Task: estimate the r²SCAN result for BaMgCr₂O₈ in No. 164.
Answer: formation enthalpy -2.4 eV/atom

Q: What does r2SCAN + spin-orbit coupling give for C₂₄H₂₂I₆S₆ in No. 2?
A: The valence-band spin splitting is 0.00 meV, the spin-splitting parameter α of the valence band is 0.00 eV Å, the spin splitting of the conduction band is 0.00 meV and the conduction-band spin-splitting constant α is 0.00 eV Å.